Calculated properties

When BeAl2Ge2As4 [P21/c] is calculated with r2SCAN+rVV10, the formation energy is -0.34 eV per atom.
When CaAc₂AgAs₃ (calcium actinium silver arsenide) [R3m, No. 160] is calculated with r2SCAN+rVV10, the net magnetic moment is 0.00 μB per atom.
We ran r2SCAN on the (10-13) surface of RbK2Na6Sb3 [P-3m1] and found that its surface energy is 0.37 J/m².
We ran r2SCAN on Pd₃InSi₄ (palladium indium silicide) [P-1, No. 2] and found that its formation energy is -0.35 eV per atom.
We ran HSE06 on PtSc2ZrO6 [Cmmm] and found that its calculated band gap is 2.18 eV.
We ran r2SCAN+rVV10 on GeSeS₃ [P1, No. 1] and found that its volume is 25.0 Å³ per atom.
We ran r2SCAN on Sr3AuPO2 [P-3] and found that its net magnetic moment is 0.00 μB per atom.
When Pt₂Se (platinum selenide) [P4/nmm, No. 129] is calculated with r2SCAN+rVV10, the calculated band gap is 0.00 eV.